First-principles data

We ran DFT (PBEsol) on the Mn2GaB (010) surface (No. 31) (12.9 Å thick film) and found that its surface energy γ is 1.75 J m-2.